Simulation summary

SiBr4 on clean monoclinic HfO2(-111), coverage 0.76 per nm², reacted: split into SiBr3 (on Hf and O) and Br (on Hf), 1 Br-Si bond opened
functional: r²SCAN+rVV10
remark: not checked against measurements; other products may be lower
energy change on reactive adsorption of the gas-phase molecule (negative if exothermic): -3.16 eV

a single Sn adatom on bare MgO(100)
functional: transition-state theory on r²SCAN+rVV10
remark: this method missed its lab check on barriers; a lower route may have been missed; assumes that the spin changes freely along the path
adatom hop rate per path along the easy diffusion direction at 25 °C: 0.14 s⁻¹
adatom hop rate per path along the easy diffusion direction at 100 °C: 56 s⁻¹
adatom hop rate per path along the easy diffusion direction at 250 °C: 50000 s⁻¹
adatom hop rate per path along the easy diffusion direction at 400 °C: 2.2e+06 s⁻¹

α-quartz SiO2(0001) slab with a geminal hydroxyl coverage of 9.7 OH/nm², ordered monolayer of the aminosilane C10H16F9NSi (O-H* + R-SiMe2(NMe2) → O-SiMe2R* + HNMe2, R = 1H,1H,2H,2H-perfluorohexyl), surface density 1.95 molecules per nm², 2 in each cell
functional: r²SCAN+rVV10 on rev-vdW-DF2 geometries
remark: this kind of calculation missed its lab check; such changes were mostly too negative
work function shift ΔΦ on coating (vacuum-level step, excluding band bending): -0.04 eV

Zn2SnO4 (P4122) with a 1.56% F fraction on the O sublattice (7.7×10²⁰ cm⁻³), neutral charge state, periodic dopant images, 3 Zn and 1 Sn nearest neighbours, cell held at the pristine r2SCAN lattice, site symmetry 1, SOC neglected
functional: LAK on r²SCAN geometries
remark: not checked against measurements; another form is close in energy, and other methods may prefer it
n/ND: 1

the gas-phase dissociative ionization e⁻ + PtCl2(PMe3) → PtCl(PMe3)⁺ + Cl + 2 e⁻
functional: r²SCAN-D4//ωB97X-D3(BJ)
remark: not checked against measurements
thermochemical threshold at 0 K: 11.04 eV

(111) face of germanium whose topmost atoms each carry a single hydrogen atom, N atom (in C6H18HfN3; bonded to 2 C and Hf; one of 3 alike) of the adsorbed product of the step Ge-H* + Hf(NMe2)4 → Ge-Hf(NMe2)3* + HNMe2, surface coverage 0.80 nm⁻²
functional: r²SCAN ΔSCF on r²SCAN+rVV10 geometries
remark: not checked against measurements; the product may have lower forms
N 1s XPS chemical shift vs. N bonded to 2 C and one Hf in gaseous tetrakis(dimethylamido)hafnium: 0.08 eV
nitrogen 1s chemical shift (initial-state part, relative to nitrogen bonded to 2 C and Hf in TDMAH vapour): 1.42 eV
core-hole screening contribution to the N 1s core-level shift with respect to N bound to 2 C and Hf in gas-phase TDMAH: -1.34 eV

pristine (111) facet of Ni, ordered monolayer of the phosphonic acid C6H7O3P (R-PO(OH)2 → RPO3* + H2, R = phenyl), surface density 3.21 molecules per nm², 1 in each cell
functional: rev-vdW-DF2
avg. no. of bonds to substrate: 4 per molecule
mean bond length between adsorbate O and surface Ni: 1.99 Å

Pt-Al compound PtAl2 (space group Fm-3m), fluorite lattice, pulled along [110], free to deform laterally and in shear
functional: GGA-PBEsol
remark: past the first instability in r2SCAN
tensile stress (true) at 17.5% extension: 22.8 GPa

β-Ga2O3 (space group C2/m), Li_Ga-V_O complex, charge +1, spin 1/2, on the Ga site with 4 O at a mean 1.84 Å and the O site with 3 Ga at a mean 1.91 Å, about C1 symmetry, nucleus: Ga with 4 O at 1.83 to 1.89 Å, 1.89 Å from the atom with the most spin
functional: r²SCAN on HSE06 geometries
remark: the sign means little, as η is near 1
e²qQ/h for ⁶⁹Ga: -22.2 MHz

an extra O atom in amorphous W2N, in one cell, at the highest saddle of the easiest endless path, with nearby atoms W 1.92, W 1.94, W 2.19, W 2.23 Å away, without zero-point energy
functional: RPBE on rescaled r²SCAN geometries
remark: not checked against measurements; a site's energy may be too low, if the glass itself settled; a cell of the glass isn't fully settled; the settled glass's own saddles weren't calculated, which makes the barrier unsure; a most stable site has a host atom moved to another place, and a lower one may have been missed; for H in metallic glasses such barriers are mostly above the measured ones; a learned potential made the glass
diffusion activation energy: 3.41 eV

loss of H from Rh(CH2CHCH2)(CO)2* giving Rh(CH2CCH2)(CO)2* + H* on Si-terminated MnP-type RhSi(011), axes b < a < c, pre-dosed with 12.6 Si per nm², surface cell area 1.58 nm²
functional: rev-vdW-DF2
remark: this method missed its lab check on clean surfaces' barriers; an adsorbed state may be short-lived; the barrier may be too high, as the path starts above the reactants' lowest state; the search may have missed a lower arrangement of the layer
transition-state energy relative to the adsorbed reactant: 2.00 eV

H interstitial in amorphous In-Zn-O (In:Zn = 1:3), EF − E_CBM = 0, Δμ = 0 with respect to ½H2
functional: DD-PBE0
remark: a learned potential made the glass; not checked against measurements
σ of the defect formation energy E^f over all sampled sites for q = +1: 0.22 eV

glassy InGaZnO4, O atom (bonded to 1 In, 1 Ga and 1 Zn; 3.33 Å from the defect) at an O vacancy with one H 2.7 Å away (charge -1; as H on metal; the missing O was bonded to 1 In and 2 Zn; the metals nearest to the vacant site are Zn at 1.2 Å, Zn at 1.8 Å, In at 2.3 Å, Ga at 2.9 Å and Ga at 2.9 Å)
functional: r²SCAN
remark: such values missed their lab check; a learned potential made the glass; metals trap two of the electrons, and in HSE06 such forms are almost never as stable as charge +1
¹⁷O QCC (C_Q): 4.73 MHz
quadrupole asymmetry parameter η: 0.57

Si, Zn_Si-Cr_i complex, spin magnetic moments of 4 and 5 μB in charge states 0 and -1, respectively
functional: HSE
remark: the carrier changes its orbital on the way; such barriers missed their lab check, and real ones can be far lower
classical electron capture barrier at charge 0 from the configuration coordinate diagram: 0.09 eV
electron capture barrier from Marcus theory (initial charge state 0): 0.08 eV
Marcus barrier for hole capture in charge state -1: 1.79 eV

amorphous In-Ga-Zn-O (In:Ga:Zn = 3:2:1), O atom (bonded to 3 In and 1 Ga at 1.89 to 2.50 Å), defect-free, melt-quenched sample 6
functional: r²SCAN with semicore states
remark: such values missed their lab check; a learned potential made the glass; the sign means little, as η is near 1
¹⁷O QCC (C_Q): 2.89 MHz

amorphous Ga-Zn-O with Ga:Zn = 1:2, Zn atom (bonded to 4 O at 1.86 to 2.05 Å), defect-free, melt-quenched sample 5
functional: r²SCAN with semicore states
remark: such values missed their lab check; a learned potential made the glass; the sign means little, as η is near 1
⁶⁷Zn quadrupolar coupling constant C_Q: 20.9 MHz

Rh growth on Rh(211) by thermal ALD with alternating pulses of Rh(acac)3 and O3, doses: 10 Pa for 2 s then 100 Pa for 10 s, with 5 s purges, acac: acetylacetonate
functional: a mean-field microkinetic model on rev-vdW-DF2 (worse than guessing on published processes)
remark: this model missed its lab check; every site acts as a step edge in the model; the model has no sink for the precursor's carbon, so any that stays limits growth; crowding rests on a rough rule; saturation is unsure, as dense layers rebuild the surface; rests on which adsorbates are assumed to crowd each other; the precursor may go on decomposing, so the real window may end far lower; the film may be impure
minimum temperature of the ALD window, scanned from 50 to 400 °C: 100 °C

elementary step N2O* → NO* + N* on Cl-covered Ir(111) with 7.8 preadsorbed Cl atoms per nm², surface cell area 1.03 nm²
functional: harmonic transition-state theory on rev-vdW-DF2
remark: this method missed its lab check on clean surfaces' barriers; the layer rearranges into a higher form than its reference, and a lower one may exist; the search may have missed a lower arrangement of the layer; an earlier saddle may be higher
log10(k_rev/s⁻¹) at 300 °C, per site at unit coverages: 1.1

vertical heterostructure of one SnSe2 monolayer on one polar α-In2Se3-type Al2Se3 monolayer, 1×1 on 1×1, polar layer lattice-matched by strain and polarized toward SnSe2, contact on its tetrahedral side
functional: HSE06-D3(BJ) on r²SCAN+rVV10 geometries
remark: not checked against measurements
electrostatic potential offset of the upper vacuum from the lower vacuum: 1.814 V

O vacancy with added Cl near the amorphous Al2O3/amorphous SiO2 interface, 0.6 Å deep in a-Al2O3, measured from interface 1
functional: HISS
remark: one site in one model; not checked against measurements
energy required to remove the Cl atom to a free neutral atom at fixed defect charge +1: 4.25 eV

gallium antimonide (GaSb) (space group F-43m), struck Ga lattice atom, 7.57 eV PKA bonded to 4 Sb, 144-atom supercell, 0 K, recoil along [0.27 -0.77 1], 48° from the direction to a bonded neighbor, impact parameter 1.1 Å relative to the Ga atom 4.2 Å ahead, single trajectory
functional: r²SCAN molecular dynamics
recoil atom displacement after 652.94 fs: 5.41 Å

hydroxylated (0001)-oriented α-Al2O3 slab with 5.1 singly coordinated and 5.1 bridging OH groups per nm², surface O atom (bonded to 2 H and Al; donating an H bond to O; 0.3 Å below the adsorbate-free surface's top heavy atom) beside intact adsorbed MeOH, surface coverage 0.73 nm⁻²
functional: r²SCAN+rVV10
remark: a bond of the surface opens
smallest bond length d(O–H): 0.97 Å
longest O-H bond distance: 1.03 Å
internuclear distance of the oxygen-aluminum bond: 1.92 Å
H···acceptor distance of the hydrogen bond donated to O: 1.58 Å

Ru(10-10) with a terrace Cl density of 1.1 per nm², etch step *RuCl + *Cl → RuCl2(g) (the Ru is an adatom, and takes Cl from the terrace), 0.92 nm² surface cell
functional: transition-state theory on RPBE//r²SCAN+rVV10
remark: not checked against measurements; its electronic state is in doubt; r2SCAN+rVV10's magnetism here may be an artefact; the products lie above the transition state; the saddle may be that of another motion
log10(k/s⁻¹) for barrier crossing at 25 °C: 5.9
log10(k/s⁻¹) for barrier crossing at 250 °C: 8.8
log10(k/s⁻¹) for barrier crossing at 600 °C: 10.4

amorphous In-Ga-O with In:Ga = 1:2, Ga atom (bonded to 4 O at 1.83 to 1.87 Å), defect-free, melt-quenched sample 8
functional: LAK on r²SCAN geometries
remark: such values missed their lab check; a learned potential made the glass
gallium-71 quadrupolar coupling C_Q: -12.0 MHz

RuAl/Hf0.5Zr0.5O2/RuAl capacitor (polar Pca2_1 (001) film, (110) electrodes, short-circuited), 8 cation planes thick, ordered alloy, CsCl-type RuAl strained to fit the film, abrupt single-domain model, polarization counted from cubic fluorite, with 1/2 F added for each outermost cation at its top interface, polarized away from the top interface, at the interface that the polarization points away from
functional: r²SCAN+rVV10
remark: not checked against measurements
distance along the interface normal from the film's last cations to the 1st electrode layer: 3.06 Å
buckling Δz of the first electrode plane: 0.79 Å
net Bader charge on the half of the electrode adjacent to the interface: 6.37 e/nm²
Bader atomic charge averaged over the film's outermost F atoms: -0.84 e
Bader atomic charge averaged over the film's outermost O atoms: -1.39 e
maximum height of the film's F atoms above its outermost cation plane: 1.51 Å

the gas-phase oxidative addition PtCl2(CO) + PH3 → PtH(PH2)Cl2(CO)
functional: PW6B95-D3(BJ)//ωB97X-D3(BJ)
remark: the same calculation in ωB97M-V missed its lab check on activation energies
enthalpy of the singlet transition state relative to the separated reactants at 298 K: -74.3 kJ mol⁻¹

the reaction CH3CHCH2* → CH2CHCH2* + H* on Si-terminated PtSi(011) (axes b < a < c) precovered with 12.7 Pt per nm², 1.58 nm² cell
functional: harmonic transition-state theory on optB88-vdW//rev-vdW-DF2
remark: the same calculation in rev-vdW-DF2 missed its lab check on clean surfaces' barriers; the layer has a lower arrangement that the search missed; the surface itself rearranges; counts from the reactant's rearranged layer; the layer is metastable
log10 of the reactive sticking coefficient at 300 °C: -0.3

4H-SiC, Mg_Si-Mg_Si complex, 4H polytype, charge +1, spin 5/2, on the hexagonal site of Si and the quasi-cubic site of Si, about Cs symmetry, nucleus: C with 3 Si at 1.85 Å and 1 Mg at 2.11 Å, 3.24 Å from the atom with the most spin
functional: r²SCAN on HSE06 geometries
remark: in a test radical the isotropic part was over 25% off the all-electron value
isotropic HFCC for ¹³C: 11.6 MHz
axial component b of the carbon-13 hyperfine tensor (A∥ = a + 2b): 6.87 MHz

ScF3(100), fivefold site, ligand transfer F* + BBr3 → Br* + BFBr2, which hands Br to a top Sc atom (originally bonded to 5 F), 1.62 nm² surface cell
functional: ωB97M-V//r²SCAN+rVV10
remark: r2SCAN+rVV10 missed its lab check on barriers; a higher saddle may lie on the way; a lower path may exist; the saddle covers only a later part of the step
activation energy from the adsorbed state: 0.28 eV
TS energy relative to separated reactants: -1.24 eV

TS-1 of Si-Si bond breaking by HF in the silicon model cluster SiH(SiH3)2-SiH3 in aqueous solution, 4 further explicit waters, etchant at 1 mol/L, associative path; at this point: Si-F forms and 2 H transfers
functional: ωB97M-V/SMD//B3LYP-D4
Si-Si Wiberg bond order (bond to the leaving group): 0.85
IAO atomic charge at the Si centre: 0.29 e
IAO-derived partial atomic charge on the Si being displaced: 0.21 e
Wiberg bond index (WBI) for the incipient Si–F bond: 0.21

amorphous Ga-Zn-O with Ga:Zn = 2:1, O atom (bonded to 2 Ga and 1 Zn; 3.17 Å from the defect) at interstitial H (charge -1; as a hydroxyl; nearest metals Zn at 2.3 Å, Ga at 2.5 Å, Ga at 3.1 Å, Zn at 3.4 Å and Ga at 3.4 Å)
functional: HSE06 on r²SCAN geometries
remark: such values missed their lab check; a learned potential made the glass; metals trap two of the electrons
¹⁷O QCC (C_Q): 5.72 MHz

O vacancy with added H near the amorphous Al2O3/amorphous InGaZnO4 interface, 1.2 Å deep in a-Al2O3, measured from interface 1
functional: HSE
remark: one site in one model; the defect moves or rebonds away from this site; a lower structure may be missing; the passivant doesn't stay bonded at the defect; includes a wider rearrangement of the stack; its depth differs with its charge; not checked against measurements
passivation reaction energy at the midgap Fermi level of amorphous InGaZnO4, chemical potential set by H2 molecules (negative if exothermic): -1.78 eV